Calculated properties

Compound & Symmetry & Theory & Result \\
\hline
CoF3 & C2/c & r²SCAN+U & E(lowest non-altermagnetic order) − E(lowest altermagnetic order) 34.6 meV per magnetic atom; average AM spin splitting 0.061 eV; maximum altermagnetic splitting ΔE$_{max}$ 0.27 eV \\
MnI$_{2}$ & Pnnm & r²SCAN+U+rVV10 & E(lowest non-altermagnetic order) − E(lowest altermagnetic order) 8.6 meV per magnetic atom \\
FeMgO$_{2}$ & I4$_{1}$/amd & PBE+U & E(lowest non-altermagnetic order) − E(lowest altermagnetic order) 2.6 meV per magnetic atom; average AM spin splitting 0.089 eV; maximum altermagnetic splitting ΔE$_{max}$ 0.46 eV \\
MnBaSb$_{2}$ & Imm2 & r²SCAN+rVV10 & E(lowest non-altermagnetic order) − E(lowest altermagnetic order) 0.3 meV per magnetic atom; average AM spin splitting 0.007 eV; maximum altermagnetic splitting ΔE$_{max}$ 0.12 eV \\